## HfO2(-111) (monoclinic, hydroxylated, 2.3 terminal OH nm⁻² + 2.3 bridging OH nm⁻²), Hf atom (in C9H24HfN3O3; bonded to 3 N, and to 2 O of the surface) of the adsorbed product of the step O-Hf(NEtMe)3* + O3 → O-Hf(NEtMe)2(NMeCHMe-OOOH)* (earlier: Hf(NEtMe)4 binds at O-H and loses NEtMe as HNEtMe), at a coverage of 0.76/nm²
PBEsol ΔSCF on r2SCAN+rVV10 geometries results
remark: its lab check passed, but had no case like this; its calibration, in a metal, may not carry over; the product may have lower forms; less sure for a transition metal in a compound
BE(Hf 4f7/2) relative to E_vac of the surface prior to adsorption (single-line experimental calibration): 20.51 eV